Computed values

Within r²SCAN with HSE06 band edges, a N_O center in monoclinic YOF (P21/c, No. 14) is found to have an E(+3/+2) - E_VBM of 0.94 eV, an E_CBM - E(+3/+2) of 5.72 eV, an E(+2/0) - E_VBM of 1.81 eV, an E_CBM - E(+2/0) of 4.85 eV, an E(0/-1) - E_VBM of 2.52 eV and an E_CBM - E(0/-1) of 4.14 eV.

Within HSE06 hybrid DFT, a Cl_Se center in β-InSe is found to have an E(+1/0) - E_VBM of 1.18 eV and an E_CBM - E(+1/0) of 0.02 eV.

Zn on Ga's site in β-Ga2O3 (C2/m) was studied in PBE0, where its E(+1/0) - E_VBM equals 1.05 eV and its E(0/-1) - E_VBM equals 1.36 eV. Experimentally, Ga2O3 (β, C2/m) has a defect level above the valence band of 0.79 eV (film, for Zn, deep acceptor, Zn on Ga site, Mg-Zn co-doped, optical absorption).

Mg on Al's site next to Zn on Al's site in α-Al2O3 (R-3c) was studied in r2SCAN meta-GGA, where its E(+1/0) - E_VBM equals -0.09 eV, its E(0/-1) - E_VBM equals 0.57 eV and its E(-1/-2) - E_VBM equals 1.31 eV.

Within r²SCAN with HSE06 band edges, a Mg_Li center in rhombohedral SrLi4P2 (R-3m, No. 166) (6c site (0, 0, 0.14)) is found to have an E(+1/0) - E_VBM of 1.62 eV and an E_CBM - E(+1/0) of 0.03 eV.

Within r²SCAN with HSE06 band edges, Ca on Li's site in Li2PtH6 (Fm-3m) is found to have an E(+1/0) - E_VBM of 3.86 eV and an E_CBM - E(+1/0) of 0.03 eV.

An Y_Al center in YAM (Al2Y4O9) (reduced coordinates (0.35, 0.68, 0.89), position 4e) was studied in r²SCAN with HSE06 band edges, where its E(+1/0) - E_VBM equals 1.29 eV, its E_CBM - E(+1/0) equals 4.74 eV, its E(0/-1) - E_VBM equals 5.69 eV, its E_CBM - E(0/-1) equals 0.35 eV, its E(-1/-2) - E_VBM equals 5.78 eV and its E_CBM - E(-1/-2) equals 0.26 eV.

Interstitial H in AgZnPO4 (P21) was studied in DD-RSH-CAM, where its E(+1/-1) - E_VBM equals 4.84 eV and its E_CBM - E(+1/-1) equals 1.34 eV.

A V_N center in tetragonal GaInN2 (I-42d, No. 122) was studied in HSE06 hybrid DFT (remark: further charges may be stable), where its E(+3/+2) - E_VBM equals 0.28 eV, its E_CBM - E(+3/+2) equals 1.22 eV, its E(+2/+1) - E_VBM equals 0.29 eV, its E_CBM - E(+2/+1) equals 1.20 eV, its E(+1/0) - E_VBM equals 1.49 eV and its E_CBM - E(+1/0) equals 0.01 eV.

Within HSE06 hybrid DFT, an O_i center in orthorhombic SnZn2O4 (Cmmm, No. 65) (remark: further charges may be stable) is found to have an E(0/-2) - E_VBM of 2.35 eV and an E_CBM - E(0/-2) of 0.13 eV.

A Sb_Co center in orthorhombic CoSbS3 (Pnma, No. 62) was studied in r²SCAN with HSE06 band edges (remark: further charges may be stable), where its E(+2/+1) - E_VBM equals 0.59 eV and its E_CBM - E(+2/+1) equals 0.47 eV.

Within HSE06 hybrid DFT, a Sr_In center in calcium ferrite-type In2SrO4 (4c site (0.07, 0.25, 0.39)) is found to have an E(0/-1) - E_VBM of 0.76 eV and an E_CBM - E(0/-1) of 2.72 eV.